Computed values

Pb2HfNbO6 (#123) (P4/mmm atomic arrangement with 67% mixed pairs) was studied in DFT-r2SCAN, where its DOS within ~0.4 eV of E$_{F}$ equals 0.403 states/eV per atom and its energy difference ΔE with respect to the Fm$\bar{3}$m ordered configuration equals 1.882 meV atom⁻¹.
RuMoTa4C2N4 (#8) (+1% biaxial strain parallel to (001)) was studied in DFT-r2SCAN, where its DOS within ~0.4 eV of E$_{F}$ equals 0.410 states/eV per atom, its total energy per atom referenced to zero strain equals 3.124 meV atom⁻¹ and its average in-plane stress (tensile positive) equals 4.459 GPa.